Computed values

Calculations on a surface Hf atom (bonded to 6 O, and to N of the adsorbate; 0.8 Å below the adsorbate-free surface's top heavy atom; one of 2 alike) beside intact adsorbed SiH2(NHtBu)2 on pristine ($\bar{1}$11) facet of m-HfO$_{2}$ (areal coverage of 0.76 per square nanometer) with r²SCAN on r²SCAN+rVV10 geometries (remark: at best metastable, as a reacted form is lower) yield a Bader charge of Hf (ground state) of 2.62 e, a Bader charge of Hf (with the core hole, counting its charge) of 2.74 e and a range of the initial-state Hf 4f7/2 shifts over the like atoms (highest less lowest) of 0.12 eV.